With HSE06, we obtain for Ti substituting for Fe in KFeSe2 [C2/c] (1 in 8) a calculated largest Eg near the Fermi energy of 1.131 eV, a calculated gap between the highest occupied and lowest unoccupied levels of 0.696 eV, a net spin magnetic moment per cell of 4 μB and a max. atomic spin moment ms of 3.627 μB.
Calculations on a sheet of CoCl3 [P-31m] (3 layers) with r2SCAN+rVV10 yield an energy of cleavage of 0.2 J m⁻².
Calculations on the point defect Ga_Au in AuCo2Hf5 [I4/mcm, no. 140] (1 in every 4 substituted) with AM05 (remark: doubtful: it includes the strain energy of another functional's geometry) yield a substitution energy of 0.3 eV.
With r2SCAN+rVV10, we obtain for the point defect v_Pt[0] in Pt3Fe [P63/mmc, no. 194] (supercell of 24 atoms) a mean density of states in a window of roughly ±0.4 eV centred on EF of 0.727 states/eV per atom, a spin polarization near EF of -14.51 % and a max. atomic spin moment ms of 3.558 μB.
With HSE06, we obtain for a neutral Ta vacancy in TaIrCo4 [F-43m] (24-atom cell) (remark: doubtful: the run may have ended in a false, metastable or unconverged electronic or spin state) a mean density of states in a window of roughly ±0.4 eV centred on EF of 0.430 states/eV per atom, a spin polarization near EF of -32.41 % and a net spin magnetic moment per cell of 33.92 μB.
Calculations on InCrHf2 (110) [P4/mmm, no. 123] (11.5-Å-thick slab) with PBEsol yield a total magnetic moment per atom of 0.2 μB/atom.
Calculations on the point defect Zn_Pt[0] (5-fold site) in ZnPt3Ba2Si4 [P-4m2, no. 115] (supercell size: 30 atoms, reference: pure elements) with PBEsol yield a formation energy of 1.6 eV.
Calculations on a neutral Hf vacancy (site 1 of 4) in Hf4Zr2C3N3 [Pmm2] (24-atom cell) with HSE06 yield a mean density of states in a window of roughly ±0.4 eV centred on EF of 0.117 states/eV per atom.
With HSE06, we obtain for the (100) surface of Ag2GaBO4 [I-4] (4.8 Å film) an avg. NN distance rNN of 1.730 Å, a geometric slab thickness excluding atomic radii of 3.449 Å and a shortest interatomic distance of 1.446 Å.
Calculations on S substituting for Br (site 2 of 3) in CsRbLi2Br4 [Amm2] (1 in 16) with r2SCAN+D3(BJ) yield a net spin magnetic moment per cell of 1 μB and a max. atomic spin moment ms of 0.677 μB.
With PBEsol, we obtain for the point defect v_Nb[0] in Nb2LiO4 [Pnnm, no. 58] (supercell of 28 atoms) an average outward relaxation of the first-neighbor shell around the defect of 0.108 Å and a maximum host-atom displacement of 1.762 Å.
With PBEsol, we obtain for Cu4AgTi3 [Pmm2, no. 25] a mean density of states in a window of roughly ±0.4 eV centred on EF of 0.801 states/eV per atom.